SiO2(101) (α-cristobalite, 4.9 single silanols/nm²), band of the Si-O stretch of O bonded to C and Si (mixed with the symmetric Si-C stretch of CH3 bonded to Si; one mode per cell) at the reacting site after the step O-H* + SiMe3(OEt) → O-SiMe2(OEt)* + CH4, 1.6 nm² cell / DFT (PBEsol) (remark: such values missed their lab check in r2SCAN+rVV10; the product may have lower forms) / ω_harm: 720 1/cm
short-circuited TaN(111)/Hf0.5Zr0.5O2(001)/TaN(111) capacitor with a polar Pca2_1 film and Ta-terminated electrodes, 8 cation planes thick, ordered alloy, rock-salt TaN strained to fit the film, abrupt single-domain model, polarization counted from cubic fluorite, with 1/2 F added for each outermost cation at its top interface, polarized toward the top interface / TASK on r2SCAN+rVV10 geometries (remark: not checked against measurements; an electrode reconstructed; an electrode reconstructed in the reference capacitor) / change in electron barrier height at the top interface relative to the stoichiometric interface: -1.28 eV
SiCl adsorbed on Si-terminated Mo3Si(110) precovered with 8.9 C per nm², 1.35 nm² cell / RPBE//rev-vdW-DF2 (remark: the same calculation in rev-vdW-DF2 missed its lab check on clean surfaces; the surface itself rearranges; the layer rearranges into a higher form than its reference, and a lower one may exist; may include a further rebuilding of the surface; the clean surface was searched harder than the layer) / adsorption energy penalty vs. the clean surface (positive = weaker binding): 0.71 eV
adsorbate-free Co(0001), surface Co atom (bonded to H and 9 Co; level with the adsorbate-free surface's top heavy atom; one of 2 alike) beside the adsorbed product of the step GeH4 → GeH3* + H*, coverage 1.19 per nm² / PBEsol ΔSCF on r2SCAN+rVV10 geometries (remark: its lab check passed, but had no case like this; the product may have lower forms; about the mean of a spin-split line) / cobalt 2p3/2 core-electron binding energy shift (ΔCEBE) from the same level in the substrate: -0.13 eV
hexagonal La2O3, O vacancy defect adjacent to an Al-for-La substitution (VO–AlLa), charge -2, spin 1, on the O site with 4 La at a mean 2.39 Å, about C1 symmetry, nucleus: Al with 3 O at 1.83 to 1.86 Å, part of the defect, 3.91 Å from the atom with the most spin / DD-PBE0 on HSE06 geometries (remark: the ground state is unsure; probably depends on the cell's size; the isotropic part lacks core polarization) / ²⁷Al Fermi contact coupling A_iso: 4.89 MHz / ²⁷Al anisotropic hyperfine constant b (A∥ = a + 2b): -0.28 MHz
amorphous 5:1:6 indium-gallium-zinc oxide, O atom (bonded to 2 In and 1 Zn; 3.06 Å from the defect) at an O vacancy holding two H (charge +2; as one H on metal and a hydroxyl; the missing O was bonded to 2 In and 1 Ga; nearest metals Ga at 1.8 Å, In at 2.3 Å, In at 2.4 Å, Zn at 3.4 Å and Zn at 3.7 Å) / r2SCAN meta-GGA (remark: such values missed their lab check; a learned potential made the glass) / C_Q(¹⁷O): 6.34 MHz / quadrupolar asymmetry: 0.53
oxygen vacancy near the Al2SiO5/GaN(0001) interface, 2.4 Å into the amorphous Al2SiO5 from interface 1, the Ga face, (0001), of GaN against Al2SiO5, total charge 0, reaction: Si-Si + H2 → Si-H + H-Si / RPBE (remark: one path at one site in one model; not checked against measurements) / ETS − EFS: 2.14 eV
polar orthorhombic Pca21 phase of ZrO2 in which aluminum replaces 12.5% of the cations, filling consecutive cation planes normal to c one at a time, and 3.12% of the oxygen atoms are removed for charge balance, stress-free, Zr28Al4O62 cell, single domain, axis 1 the long one and 3 along the polarization as counted from fluorite / DFT-LDA (remark: not checked against measurements) / elastic constant C44: 57 GPa / elastic constant C55: 43 GPa / elastic constant C66: 97 GPa
amorphous In-Ga-Zn oxide (In:Ga:Zn = 2:1:3), In atom (bonded to 5 O; to 6 O without the defect; 2.36 Å from the defect) at interstitial H (charge -1; as a hydroxyl; nearest metals Zn at 2.2 Å, In at 2.4 Å, In at 2.6 Å, Zn at 2.7 Å and Zn at 2.8 Å) / r2SCAN meta-GGA (remark: not checked against measurements; a learned potential made the glass; it may ionize in a larger cell; metals trap two of the electrons, and in HSE06 such forms are almost never as stable as charge +1; without the cell's charged background, about 0.2 eV higher per unit of positive charge; with the core hole its sign may differ) / initial-state In 1s core-level binding energy shift relative to the In average in the defect-free film: -0.05 eV / defect-induced initial-state shift in the In 1s binding energy of the same atom: -0.13 eV
reaction MoOCl4* + SiCl3* → MoOCl3* + SiCl4* on tetragonal MoSi2(110) with a mixed Mo/Si termination / RPBE//rev-vdW-DF2 (remark: this method puts whole depositions too far uphill) / ΔE of reaction with adsorbates at infinite separation: -0.20 eV
amorphous GaZnO_x (Ga/Zn = 1/5), Zn atom (with a share of the trapped electrons; neighbours O at 2.05, 2.08, 2.18 and 2.42 Å; nearest metal Zn at 2.65 Å; 1.62 Å from the defect) at an O vacancy with one H 2.4 Å away (charge -1; as H on metal; the missing O was bonded to 4 Zn; the metals nearest to the vacant site are Zn at 1.6 Å, Zn at 1.6 Å, Zn at 1.8 Å, Zn at 2.3 Å and Zn at 3.2 Å) / r2SCAN ΔSCF (remark: not checked against measurements; a learned potential made the glass; the structure isn't a minimum in HSE06; it may ionize in a larger cell; metals trap two of the electrons, and in HSE06 such forms are almost never as stable as charge +1; without the cell's charged background, about 0.2 eV higher per unit of positive charge) / core-electron binding energy shift ΔCEBE of Zn 2p from the Zn mean in the defect-free film: -0.17 eV
p(2×2) asymmetric-dimer reconstruction of clean Ge(100), surface Ge atom (bonded to 3 Ge, and to Ti of the adsorbate; 0.4 Å below the adsorbate-free surface's top heavy atom) beside intact adsorbed TiCl4, coverage 0.78 per nm² / r2SCAN on r2SCAN+rVV10 geometries / Q_Bader of Ge (ground state): -0.08 e / q_Bader(Ge) with the core hole (hole charge included): -0.39 e